With r2SCAN+D3(BJ)+SOC, we obtain for Ta₅Ru [C2/m] a volume of 16.9 Å³/atom.
Calculations on LiTiRhPb [F4̄3m] with PBEsol yield a mean electron effective mass of 1.00 m_e.
Calculations on LiScCuAl [F-43m] (on the lattice of LiScAuAl) with HSE06 yield a calculated band gap of 0.00 eV.
Calculations on Ga₂GeTe [I4̄2d] with r2SCAN-L yield a hole mass (harmonic mean over directions) of 0.081 m_e.
With r2SCAN, we obtain for AuLi₂Zn [F4̄3m] a density of 7.853 g/cm³, a mean distance to the nearest neighbour of 2.667 Å, a lattice constant a of 6.159 Å and a mean distance from the Li site to its 12 nearest neighbours of 2.804 Å.
Calculations on Sr₂Au [I4/mmm] with PBEsol yield a bulk modulus of 25 GPa.
Calculations on MoCo2B2 [I4/mmm] (on the lattice of NbCo2B2) with r2SCAN yield a density of states within about 0.2 eV of the Fermi level of 0.580 states/eV per atom, a Drude plasma energy (mean over directions) of 4.967 eV, a Drude plasma energy (in the basal plane) of 4.103 eV, a Drude plasma energy (along c) of 6.352 eV, a resistivity times mean free path, ρλ (mean over directions) of 8.396 10⁻¹⁶ Ω m² and a resistivity times mean free path, ρλ (in the basal plane) of 11.60 10⁻¹⁶ Ω m².
With WC, we obtain for Mo₂W₅ [R3̄m] a density of states within about 0.2 eV of the Fermi level of 0.500 states/eV per atom.
With PBEsol, we obtain for tetragonal TaNi₃ ((100) plane strained biaxially by +1.2%) (remark: without LO-TO splitting) a highest zone-center phonon frequency of 254 cm-1.
Calculations on CdZnTe₂ [P3m1] with PBEsol yield a volume of 31.1 Å³/atom.
With AM05, we obtain for Sc₄GaAs₅ [Imm2] a mean electron effective mass of 1.74 m_e.
Calculations on Zr₃Cd₃Cu₂ [P6̄2m] with PBEsol yield a bulk modulus of 105 GPa.